First-principles data

r²SCAN+rVV10 gives a neutral Sb atom on As's site in −3.0% biaxially strained clean GaAs(110) (A = 1.27 nm² per surface cell) a net Bader charge on the Sb atom in the outermost atomic layer of -0.27 e, a Bader charge of the Sb atom in the second atomic layer of -0.40 e, a q$_{Bader}$(Sb), third atomic layer of -0.43 e, a QTAIM charge of the Sb atom in the fourth atomic layer of -0.41 e and a Bader charge of Sb in the fifth subsurface layer of -0.42 e.